amorphous oxide of In and Ga in the atomic ratio 2:1, O atom (bonded to 4 In; 3.20 Å from the defect) at interstitial H (charge -1; as a hydroxyl; nearest metals In at 2.5 Å, Ga at 2.6 Å, In at 2.6 Å, In at 2.7 Å and In at 3.3 Å)
functional: HSE06 on r²SCAN geometries
remark: such values missed their lab check; a learned potential made the glass; metals trap two of the electrons, and in HSE06 such forms are almost never as stable as charge +1
C_Q(¹⁷O): 4.56 MHz

gaseous GeH3(NCO), name: (isocyanato)germane
functional: binary-encounter-Bethe (BEB) theory on G0W0 levels//ωB97X-D3(BJ)
remark: not checked against measurements
total electron-impact ionization cross section at 12 eV: 0.133 Å²
total electron-impact ionization cross section at 15 eV: 0.884 Å²
total electron-impact ionization cross section at 20 eV: 2.83 Å²
total electron-impact ionization cross section at 30 eV: 5.83 Å²
total electron-impact ionization cross section at 50 eV: 8.33 Å²
total electron-impact ionization cross section at 70 eV: 8.93 Å²

cyclo[C(CH3)(O)CHCHCHCH](ads) on Rh(100)
functional: rev-vdW-DF2
shortest interfacial O–Rh bond, adsorbate O to surface Rh: 2.08 angstrom
shortest interfacial C–Rh bond, adsorbate C to surface Rh: 2.12 angstrom
longest carbon-carbon bond length in the adsorbate: 1.53 angstrom
C–O bond length in the adsorbate: 1.45 angstrom

InGaZnO4 (R3m) with Sc on 11.1% of the Zn sites (1.4×10²¹ cm⁻³), crystal with Ga and Zn in separate layers, periodic array of neutral dopants, at the undoped r2SCAN lattice, no spin-orbit coupling
functional: HSE06 on r²SCAN geometries
remark: this method missed its lab check
ΔE_BM (pristine host, rigid-band model, equal electron density): 1.341 eV
m*_e,opt of the undoped host in the RBA at matched carrier density: 0.455 m_e
unscreened plasma energy E_p for an equal density of conduction electrons in the frozen band structure of the undoped crystal: 2.03 eV

4H-SiC, Mg substituting for Si complexed with P substituting for C, 4H polytype, charge -1, C3v symmetry, local vibrational mode: the 2nd highest of 5, mostly of atoms other than the defect's Mg
functional: DFT-r2SCAN
remark: may lie within the host's longitudinal optical band
harmonic vibrational wavenumber: 967 cm⁻¹

Ge(111) with a single hydrogen atom chemisorbed on each first-layer germanium atom, etch step (*Ge)GeH3 + H2O(g) → *GeH + GeH3(OH)(g) (H2O breaking the last Ge-Ge back bond), in-plane cell area of 1.25 nm²
functional: HSE06-D3(BJ)//r²SCAN+rVV10
remark: r2SCAN+rVV10 missed its lab check on barriers
barrier height ΔE‡ above the adsorbed pre-reaction complex: 1.65 eV
barrier height relative to the separated reactants: 1.52 eV
transition-state energy relative to the adsorbed products: 1.13 eV
largest forward energy span between any two states of the reaction profile, including desorption: 1.65 eV

aqueous cleavage of the Ge-Ge bond of Ge(OH)-Ge at a corner of a ten-atom cage cut from germanium and capped with H, as on a (111) face (a cluster model of germanium) by water, 3 additional explicit water molecules, pure water, associative mechanism
functional: ωB97M-V/C-PCM//B3LYP-D4
remark: this method missed its lab check; in ωB97M-V/SMD it lies below a neighboring minimum, so is no barrier from that side
Gibbs energy change at 25 °C on going from the separated reactants to transition state 1 (Ge-O formation accompanied by 2 H transfers): 130.9 kJ mol⁻¹
TS3 free energy referenced to the free reactants (H transfer, 25 °C): 135.7 kJ mol⁻¹
G(TS4) − G(separated reactants) for H transfer at 25 °C: 146.8 kJ mol⁻¹

hydroxyl-covered monoclinic HfO2(-111) with OH densities of 2.3 nm⁻² (terminal) and 2.3 nm⁻² (bridging), C atom (bonded to 3 H and Al, and to Hf of the surface) of intact adsorbed AlHMe2, θ = 0.76 nm⁻²
functional: r²SCAN ΔSCF on r²SCAN+rVV10 geometries
remark: not checked against measurements; a bond of the surface opens
core-level C 1s binding-energy shift (relative to C bonded to 3 H and Al in gaseous AlHMe2): -1.41 eV
initial-state part of the C 1s shift (relative to C bonded to 3 H and Al in gaseous AlHMe2): 0.11 eV
final-state (screening) part of the C 1s shift (relative to C bonded to 3 H and Al in gaseous AlHMe2): -1.52 eV